{"formula": "Fe₄Si₂Zr", "sg": "P4₂/mnm", "xc": "DFT (r2SCAN)", "magnetic moment [μB per atom]": 1.3}